- outward S diffusion at Rh(111), S coverage 1.8 nm⁻², lowest-energy subsurface site (depth ≤ 2.15 Å) → lowest-energy adsorption site: r2SCAN+rVV10 on rescaled rev-vdW-DF2 geometries (remark: not checked against measurements; the slab may have a lower magnetic state; a host atom moved far off its site; the saddle leads to a state with a displaced host atom) overall barrier (without zero-point energy) 0.19 eV
- reaction 1/2 [RuF5]2(g) + 5/6 B2H6(g) → Ru(s) + 5/3 BF3(g) + 5/2 H2(g): ωB97M-V with measured sublimation enthalpies (remark: this method missed its lab check) reaction enthalpy at 298 K -10.47 eV
- Co at the coincidence boundary between Ru (0001) and hexagonal wurtzite AlN (000-1) terminated by N, 1 solute per 0.76 nm², 4:3 surface unit cell match, twist angle 30°, AlN strain 0.5% and 0.5%: r2SCAN (remark: not checked against measurements; an idealized interface, with no sites tried inside the AlN) segregation energy from a substitutional site in bulk Ru (negative if bound) (most stable site) -0.41 eV
- bare MgO(100), etch step CH2F2(g) → CH2F (on 1 Mg and 1 O) + F (on 1 Mg) (CH2F2 breaking its C-F bond), 1.41 nm² cell: r2SCAN+rVV10 (remark: charges from the smooth valence density) total Bader charge of the atoms that came from the gas (at the transition state) -0.32 e, total Bader charge of the atoms that came from the gas (with the products adsorbed) -0.38 e
- amorphous Ga-Zn oxide (Ga:Zn = 5:1), O atom (bonded to 2 Ga and 1 Zn; 3.24 Å from the defect) at an O vacancy holding one H (charge -1; as H on metal; the missing O was bonded to 3 Ga; nearest metals Ga at 1.3 Å, Ga at 2.0 Å, Ga at 2.4 Å, Ga at 3.0 Å and Ga at 3.5 Å): r2SCAN (remark: not checked against measurements; a learned potential made the glass; metals trap two of the electrons, and in HSE06 such forms are almost never as stable as charge +1; without the cell's charged background, about 0.2 eV higher per unit of positive charge; with the core hole its sign may differ) initial-state O 1s binding-energy shift (relative to its element's mean in the defect-free film) -0.03 eV, initial-state O 1s binding-energy shift (relative to the same atom without the defect) 0.12 eV
- Al2Cu in I4/mcm, V_Al defect: r2SCAN (remark: not checked against measurements) migration volume (in the basal plane) 3.0 Å³, Vineyard attempt frequency (in the basal plane) 2.5 THz, magnitude of the saddle's imaginary frequency (in the basal plane) 3.7 THz
- Cl adatom on Ir(111): r2SCAN+rVV10 distance to the nearest Ir atom (at the easiest hop's saddle) 2.47 Å, height above the clean surface's outermost atom (at the easiest hop's saddle) 2.01 Å, Bader charge (at the easiest hop's saddle) -0.37 e, magnitude of its Hirshfeld spin moment (at the easiest hop's saddle) 0.00 μB
- In-Ga-Zn oxide (amorphous, 1:1:2 metal atomic ratio), O atom (bonded to 2 In, 1 Ga and 1 Zn; 2.99 Å from the defect) at an O vacancy holding one H (charge -1; as H on metal; the missing O was bonded to 1 In, 1 Ga and 2 Zn; nearest metals In at 1.7 Å, In at 2.1 Å, Zn at 2.2 Å, Ga at 2.7 Å and Zn at 3.2 Å): LAK on r2SCAN geometries (remark: such values missed their lab check; a learned potential made the glass; metals trap two of the electrons, and in HSE06 such forms are almost never as stable as charge +1; includes a lasting rearrangement of the glass) quadrupole coupling C_Q of ¹⁷O -2.61 MHz
- 3C-SiC in F-43m, Ru_Si defect: HSE06 lowest stable charge 0.00 e
- Si2N2O in Cmc21, N on O's site next to a vacancy of O, charge +2, spin 1/2, about Cs symmetry, nucleus: Si with 4 N at 1.68 to 1.75 Å, 1.68 Å from the atom with the most spin, mean of 2 alike: r2SCAN on HSE06 geometries net spin on the atom (in its Voronoi cell) -0.004 electrons
- wurtzite GaN co-doped with Mg (16.7% of cation sites) and Zr (16.7% of cation sites), (0001) layer biaxially strained by +2%, one Ga32Mg8Zr8N48 quasirandom cell, no configurational averaging: LDA (remark: not checked against measurements) longitudinal sound speed along c at open circuit 6.76 km/s
- amorphous TiO2 with 4.1 OH per nm², reaction O-H* + MoOCl4 → O-MoOCl3* + HCl, 1.46 nm² cell: rev-vdW-DF2//r2SCAN+rVV10 (remark: not checked against measurements; one patch of a glass that a learned potential made) reaction energy (from the separated reactants to the adsorbed products) -1.04 eV, reaction energy (from the separated reactants to the separated products) -0.66 eV, desorption energy of the gaseous product 0.38 eV
- amorphous InGaZnO4 of low density (4.75 g/cm³), O atom (bonded to 3 Ga; 2.68 Å from the defect) at interstitial H (charge -1; as H on metal; nearest metals Ga at 1.6 Å, In at 2.3 Å, Zn at 2.7 Å, Ga at 3.0 Å and Ga at 3.0 Å): r2SCAN (remark: not checked against measurements; a learned potential made the glass; usually not the lowest form at this charge; includes a lasting rearrangement of the glass; without the cell's charged background, about 0.2 eV higher per unit of positive charge; with the core hole its sign may differ) initial-state O 1s binding-energy shift (relative to its element's mean in the defect-free film) 0.23 eV, initial-state O 1s binding-energy shift (relative to the same atom without the defect) -0.33 eV
- hydroxylated (-111) surface of monoclinic ZrO2, with 4.5 bridging OH groups per nm², reaction [C6H5N]H* + HfCl4 → [C6H5N]HfCl3* + HCl at a full inhibitor layer of aniline (bound by aniline + OH* → C6H6N* + H2O; 2.3 per nm²), less one molecule per cell,, 1.33 nm² supercell: ωB97M-V//r2SCAN+rVV10 (remark: not checked against measurements) reaction energy (from the separated reactants to the separated products) -1.58 eV
- otherwise hydrogen-terminated Si(110) surface, band of the Ge-H stretch of GeH bonded to Ge and two Si (one mode per cell) at the reacting site before the step GeH3* → GeH* + H2(g) (at two bonded surface atoms (Ge-GeH3 and Ge-H)), cell area 1.3 nm²: rev-vdW-DF2 mean length of the stretching bonds 1.556 Å
- amorphous HfO2 with 6.7 OH per nm², reaction O-H* + HfCp2Me2 → O-Hf(C5H5)Me2* + CpH (HfCp2Me2 = bis(cyclopentadienyl)dimethylhafnium) at a full inhibitor layer of aniline (bound by aniline + OH* → C6H6N* + H2O; 4.2 per nm²), less one molecule per cell,, 1.19 nm² cell, gas at 10 Pa: transition-state theory on r2SCAN+rVV10 (remark: not checked against measurements; a surface atom is drawn up, over an unknown barrier; an unconfirmed saddle; one patch of a glass that a learned potential made; with estimated vibrations) log10 of the net rate per site in s⁻¹, ignoring competing reactions (150 °C) -27.3, log10 of the net rate per site in s⁻¹, ignoring competing reactions (250 °C) -22.6, log10 of the net rate per site in s⁻¹, ignoring competing reactions (350 °C) -19.4
- the second transition state in the aqueous cleavage of the Si-Si bond of Si(OSiH3)2(SiH3)-SiH3 (a cluster model of silicon under its native oxide) by HF2⁻, 3 further explicit waters, etchant at 1 mol/L, associative path; at this point: Si-Si breaks: B3LYP-D4/C-PCM Si-Si distance (bond to the leaving group) 3.183 Å, magnitude of the imaginary frequency 41 cm-1
- GaSb-I, Al_Ga defect, each chemical potential set to the energy per atom of the pure element: r2SCAN+rVV10 with HSE06 band edges (remark: an unsure finite-size correction; not checked against measurements) formation energy with Fermi level in mid gap -0.03 eV, most stable charge with Fermi level in mid gap 0.00 e
- aqueous-phase Si–H bond breaking induced by the HF2⁻ ion in the Si native-oxide model cluster Si(OSiH3)(SiH3)2–H, explicit solvation by 3 further H2O, 1 mol dm⁻³ etchant, by an associative mechanism: ωB97M-V/SMD//B3LYP-D4 (remark: this method missed its lab check; rough, as its top isn't a saddle) Gibbs energy barrier at 25 °C (largest rise from the reactants or any minimum reached first) 84.0 kJ/mol, log10 of the Eyring rate per bond in s⁻¹ (25 °C, 1 mol/L of etchant) -1.9, log10 of the second-order Eyring rate constant per bond in L mol⁻¹ s⁻¹ (25 °C, dilute limit) -1.9
- amorphous Al2O3 with 7.2 OH per nm², reaction CH3O3S* + H2 → MeSO3H + H* at a full inhibitor layer of methanesulfonic acid (bound by MeSO3H + OH* → CH3SO3* + H2O; 3.6 per nm²), 1.11 nm² cell, gas at 10 Pa: transition-state theory on optB88-vdW//r2SCAN+rVV10 (remark: r2SCAN+rVV10 missed its lab check on layers' densities and losses; a lower path may exist; one patch of a glass that a learned potential made; the reference surface relaxed to a lower form; the slab has a lower form) Arrhenius activation energy of the reaction from the adsorbed state (250 °C) 2.12 eV, log10 of the rate constant of the reaction from the adsorbed state in s⁻¹ (250 °C) -9.9, log10 of the reverse rate constant in s⁻¹ (250 °C) 8.1, log10 of the reaction probability per collision (250 °C) -24.4
- W at the Cu(111)/β-Si3N4(0001) coincidence interface, 1 solute per 0.50 nm², 9:1 surface unit cell match, twist angle 0°, Si3N4 strain -0.3% and -0.3%: PBEsol (remark: the same calculation in r2SCAN missed its lab check; an idealized interface, with no sites tried inside the Si3N4; the conductor would break within itself first; the fracture surfaces are metastable) Rice-Wang change in the work of separation per solute atom (negative if embrittling) (solute on the Cu fracture surface) 0.51 eV
- ScAl3 in Pm-3m: r2SCAN (remark: not checked against measurements) bulk ballistic conductance per area at 300 K (along [011]) 0.571 ×10¹⁵ S/m²
- 5-fold site on the ScF3(100) surface, reaction Sc* + F* + HBr(g) → ScBr* + HF(g) at a top Sc atom (originally bonded to 5 F), 1.62 nm² surface cell: rev-vdW-DF2//r2SCAN+rVV10 (remark: not checked against measurements) reaction energy of the ligand's uptake 0.08 eV
- amorphous Si3N4 with 4.3 NH2 and 4.3 NH per 100 Å² of surface, reaction [C11H19O2]* + RuO4 → [C11H19O2]O2RuO2* at a full inhibitor layer of 2,2,6,6-tetramethyl-3,5-heptanedione (enol) (bound by Hthd + NH2* → C11H19O2* + NH3; 1.7 per nm²), 1.16 nm² supercell: r2SCAN+rVV10 (remark: one patch of a glass that a learned potential made; the slab has a lower form) reacting C-O distance at the transition state (shorter of two) 2.00 Å, reacting C-O distance at the transition state (longer of two) 2.10 Å